DFT results

Task: estimate the r2SCAN meta-GGA result for the Ca-Mg-Al compound CaMg11Al in C2/m, no. 12.
Answer: calculated energy band gap 0.0 eV

Task: estimate the r²SCAN+rVV10 result for the La-Pt-Ga compound La3Pt8Ga3 in Pnnm, no. 58.
Answer: calculated energy band gap 0.0 eV

Q: What does G0W0 with spin-orbit coupling give for the potassium sodium selenide K3NaSe2 in P21/m, no. 11?
A: The calculated energy band gap is 4.0 eV.

Task: estimate the r2SCAN meta-GGA result for the (21-30) surface of W-Al compound WAl5 in P6322, no. 182.
Answer: work function 4.2 eV

Task: estimate the r2SCAN meta-GGA result for the (20-21) surface of ScBe5 in P6/mmm.
Answer: work function 4.2 eV

Q: What does r2SCAN meta-GGA give for the Ti-Mo-Au compound Ti2MoAu in P4/mmm, no. 123?
A: The incompressibility is 170 GPa.

Experiment gives Cu0.5In2.5S4 (alloy, spinel, Fd-3m) a density of 4.85 g/cm³ (X-ray density).
Q: What does r²SCAN+rVV10 give for CuIn5S8 in F-43m?
A: The density is 4.87 g cm⁻³, the energy above the convex hull of competing phases is -15 meV/atom and the atomisation energy per atom is 3.75 eV/atom.

Q: What does r2SCAN meta-GGA give for the (211) surface of yttrium magnesium germanide Y2MgGe2 in P4/mbm, no. 127?
A: The work function is 3.6 eV.